Calculated properties

## amorphous-phase LaAlO3, reaction La-O + H2 → La-H + H-O of one molecule with one La-O bond, at one 2.4 Å bond picked for a low transition state, with the attacked La bonded to 7 O, and the leaving O to 1 Al and 2 La at angles of 102° and 125° to the bond, before the molecule comes
r2SCAN+rVV10 results
remark: a learned potential made the glass
net atomic charge on the attacked La (Bader): 2.18 e
net atomic charge of the leaving O from Bader analysis: -1.51 e